Within PBEsol ΔSCF on r2SCAN+rVV10 geometries, a C atom (in CH3; bonded to 3 H, and to Ga of the surface) of reacted GaMe3 (split into C2H6Ga (on O) and CH3 (on Ga)) on adsorbate-free β-Ga₂O₃(010) (surface concentration Γ = 0.73 nm⁻²) (remark: its lab check passed, but had no case like this; the surface is metastable, as it has a lower form; other products may be lower) is found to have a C 1s core-level binding energy (CLBE, from the surface's pre-adsorption vacuum level, aligned to one measured peak) of 289.24 eV.

Hᵢ–Ca(Al) in wurtzite AlN (P6₃mc, no. 186) (total magnetization (μB): 1 for q = -1, 0 for q = -2) was studied in HSE06 (remark: one charge is never the lowest (negative U); the pair isn't bound at some charges; such energies were too low in their lab check), where its vertical photoluminescence energy for electron capture at charge -1 equals 1.41 eV, its E_opt (vertical), electron photoionization to the conduction band from charge -2 equals 3.90 eV, its photon energy of vertical emission on hole capture at charge -2, if radiative equals 1.69 eV and its vertical photoionization energy for hole emission from charge state -1 equals 4.18 eV.

a shorted capacitor of wurtzite Al0.67Sc0.33N (0001) between Mo(110) electrodes (8 cation planes thick, ordered alloy with zigzag chains of the rarer cation, bcc Mo strained to fit the film, single domain, with Si in place of all the outermost cations at its top interface, polarized away from the top interface, planes counted from the interface that the polarization points away from) was studied in r2SCAN+rVV10 (remark: not checked against measurements; an interface reacted), where its N(EF) in cation plane 1 equals 0.037 per eV per cation, its N(EF) in cation plane 2 equals 0.0031 per eV per cation, its N(EF) in cation plane 3 equals 0.0015 per eV per cation, its N(EF) in cation plane 4 equals 0.00013 per eV per cation, its N(EF) in cation plane 5 equals 0.00026 per eV per cation and its N(EF) in cation plane 6 equals 0.0012 per eV per cation.

the ALD surface step H₂* + Cl* → HCl* + H* on Rh(211) with 5.6 nm⁻² of preadsorbed Cl (slab area 1.07 × 10⁻¹⁴ cm² per cell) was studied in harmonic transition-state theory on RPBE//rev-vdW-DF2, where its 200 °C forward rate constant per site at unit coverages, log10(k/s⁻¹) equals 4.7, its 300 °C forward rate constant per site at unit coverages, log10(k/s⁻¹) equals 6.1, its 400 °C forward rate constant per site at unit coverages, log10(k/s⁻¹) equals 7.2 and its lg(k_rev/s⁻¹) at 300 °C, site-normalised, unit coverages equals 5.4.

Within r2SCAN with semicore states, an O atom (bonded to 2 Ga and 2 Zn at 1.91 to 2.25 Å) in a-Ga-Zn-O (cation ratio Ga:Zn = 1:1) (sample 8, generated by quenching, no defect introduced) (remark: such values missed their lab check; a learned potential made the glass) is found to have an oxygen-17 quadrupolar coupling C_Q of 3.73 MHz.

Within r2SCAN on HSE06 geometries, Al on C's site next to O on C's site in C (Fd-3m) (charge -2, spin 1/2, about C1 symmetry, nucleus: C with 3 C at 1.47 to 1.54 Å and 1 Al at 2.21 Å, 2.92 Å from the atom with the most spin) is found to have a Voronoi spin population of the atom of 0.040 electrons.

Within HSE06 (partly with r2SCAN force constants) + T-matrix and Boltzmann transport, the point defect Er(Ga) in rhombohedral ZnInGaO₄ (R3m, no. 160) (ordered host, 1×10²⁰ defects per cm³ in charge state 0) (remark: the same calculation in r2SCAN missed its lab check; the real, disordered material conducts heat much less well) is found to have a mode-averaged phonon-defect scattering rate at 2 THz with only the interatomic force constants (IFCs) perturbed of 2.0 ns⁻¹ and a mode-averaged phonon-defect scattering rate at 4 THz with only the interatomic force constants (IFCs) perturbed of 25 ns⁻¹.

The point defect Au(Ga) in GaSb-I (at the chemical-potential limit giving the lowest formation energy, Δμ(Au) = -0.06 eV, Δμ(Ga) = -0.37 eV (elemental references)) was studied in r2SCAN+rVV10 with HSE06 band edges (remark: an unsure finite-size correction; not checked against measurements), where its charge-state 0 formation energy (EF at the VB maximum) equals 1.28 eV, its charge-state -1 formation energy (EF at the VB maximum) equals 1.48 eV, its charge-state -2 formation energy (EF at the VB maximum) equals 1.91 eV and its E_form (EF at midgap) equals 1.03 eV.